Simulation summary

| compound | symmetry | system | method | result | measured |
|---|---|---|---|---|---|
| Si2(CN2)N2 | P42/m | - | r²SCAN | theoretical density 1.60 g cm⁻³; decomposition energy ΔEd (compound minus competing phases) 163 meV/atom; cohesive energy 5.85 eV atom⁻¹ | - |
| PtRe3 | P63/mmc | - | r²SCAN | formation energy per atom -0.3 eV atom⁻¹ | - |
| NO3Br (bromine mononitrate) | Pnma | - | r2SCAN+rVV10 | theoretical density 2.83 g cm⁻³; decomposition energy ΔEd (compound minus competing phases) 59 meV/atom; cohesive energy 3.06 eV atom⁻¹ | - |
| PI5 (phosphorus(V) iodide) | P63/mmc | - | HSE06+D3 | formation energy per atom 0.2 eV atom⁻¹ | - |
| GaNaRb2P2 | Ibam | - | r2SCAN+rVV10 | net magnetic moment μ 0.0 μB/atom | - |
| rhodium sesquioxide(II) | - | - | r²SCAN | formation energy per atom -0.9 eV atom⁻¹ | Rh2O3 (phase not stated): formation enthalpy = -91.5 kcal/mol (298 K) |
| Al6Fe3Nb | Pmm2 | temperature: 1200 | PET-OMat, by classical dynamics | mean CLTE, 300 K to 1200 K (MD, universal potential) 14.4 ppm/°C | - |
| PaN2 | C2/m | - | PBEsol | net magnetic moment μ 0.0 μB/atom | - |
| LiBa2PtO6 | Fm-3m | - | r²SCAN | formation energy per atom -1.8 eV atom⁻¹ | - |
| K2SiBr6 | Fm-3m | - | HSE06 | computed smallest valence-to-conduction band separation at the same k-point 2.39 eV | - |
| Ge3VO7(OH) | Pm | - | r²SCAN | cell volume per atom 9 Å³ per atom | - |
| NiZnF5 | C2/c | - | r2SCAN+U | maximum local magnetic moment 0.96 μB; saturation magnetisation μ_0M_s 0.00 T; energy of the lowest non-ferromagnetic order relative to the ferromagnetic state -1 meV per magnetic atom | - |
| CaLi2H4 | Cmmm | - | r²SCAN | net magnetic moment μ 0.0 μB/atom | - |
| LuLa2Cl9 | Cmcm | - | HSE06 | formation energy per atom -2.5 eV atom⁻¹ | - |
| TiLi4S4 | P63mc | - | r2SCAN+D4 | net magnetic moment μ 0.0 μB/atom | - |
| TiNb2O7 | Cm | - | r²SCAN | computed band gap Eg 2.5 eV | - |